{"compound": "hexagonal TiO", "space_group": "P-6m2, #187", "method": "revTPSS", "heat of formation [eV per atom]": -2.58, "lab value": "TiO (phase not stated): formation enthalpy = -543 kJ/mol, or -2.8139 eV/atom (298 K)"}
{"compound": "rhombohedral CsLuSSe", "space_group": "R3m, #160", "method": "PET-OMAD-S (machine-learned potential)", "G_VRH [GPa]": 20.99, "Hill Young's modulus E_H [GPa]": 53.77, "elastic constant C11 [GPa]": 61.93, "elastic constant C12 [GPa]": 30.25, "elastic constant C13 [GPa]": 23.57, "elastic constant C33 [GPa]": 92.64}
{"compound": "orthorhombic BaGa₂S₂Te₂", "space_group": "Cccm, #66", "method": "r2SCAN", "remark": "doubtful", "hole conductivity effective mass (directional harmonic mean) [m_e]": 0.654}
{"compound": "tetragonal CaAuGaAl₂", "space_group": "I4mm, #107", "method": "r2SCAN", "intrinsic resistivity at 300 K [μΩ-cm]": 11.2}